MgGeS3 (space group R-3) / PBEsol / lowest optical-branch frequency at the BZ center (negative for an imaginary mode) 100.7 cm^-1
Cu2InGaTe4 (space group I-4) / PBEsol / lowest optical-branch frequency at the BZ center (negative for an imaginary mode) 51.15 cm^-1
Cu3Ir4Pb2 (space group P-3m1) / PBEsol / lowest optical-branch frequency at the BZ center (negative for an imaginary mode) 41.91 cm^-1
B2NP (space group I-42d), at 6 GPa / PBEsol / lowest optical-branch frequency at the BZ center (negative for an imaginary mode) 393.0 cm^-1 / average lattice thermal conductivity at 300 K 267.7 W/mK / in-plane (⊥ c) lattice thermal conductivity at 300 K 276.9 W/mK / c-axis lattice thermal conductivity at 300 K 249.3 W/mK / isotopically pure lattice thermal conductivity κ_pure at 300 K, averaged over x, y and z 289.6 W/mK
Sr3CuAg2As3 (space group R32), at 4 GPa / PET-OMat-S (machine-learned potential) / lowest optical-branch frequency at the BZ center (negative for an imaginary mode) 50.58 cm^-1
Ga2SiTe (space group I-42d) / PBEsol / lowest optical-branch frequency at the BZ center (negative for an imaginary mode) 56.17 cm^-1 / average lattice thermal conductivity at 300 K 9.528 W/mK / in-plane (⊥ c) lattice thermal conductivity at 300 K 9.928 W/mK
CaBiS2Br (space group C2/m) / rev-vdW-DF2 / lowest optical-branch frequency at the BZ center (negative for an imaginary mode) 33.65 cm^-1 / average lattice thermal conductivity at 300 K 1.691 W/mK / isotopically pure lattice thermal conductivity κ_pure at 300 K, averaged over x, y and z 1.699 W/mK
Ni2In3 (space group P-3m1) / PET-OMAD-S (machine-learned potential) / lowest optical-branch frequency at the BZ center (negative for an imaginary mode) 108.5 cm^-1